formula, functional, remark, shortest bond from adsorbate Cl to surface Ti [Å], shortest bond from adsorbate Si to surface Ti [Å], shortest bond from adsorbate I to surface Ti [Å], longest Cl-Si bond length within the adsorbate [Å], Si-I bond length within the adsorbate [Å]
SiCl2I adsorbed on the Si/Ti termination of Ti5Si3(0001), rev-vdW-DF2, the program warned about an electronic state, 2.63, 2.58, 2.98, 2.17, 2.56